We ran PBEsol, on the structure from r²SCAN, of the electrons alone, at long wavelengths on Ni<sub>2</sub>KS<sub>3</sub> [R-3m, No. 166] and found that its PBEsol refractive index is 3.594 and its birefringence at the GGA-PBEsol level is 1.907.
When corundum-type diindium trisulfide is calculated with PBEsol, on the structure from r²SCAN+rVV10, of the electrons alone, at long wavelengths, the PBEsol refractive index is 3.090 and the birefringence at the GGA-PBEsol level is 0.017. Measurements on In2S3 (γ, P-3m1) find a refractive index of 3.06 (300 K, As-doped).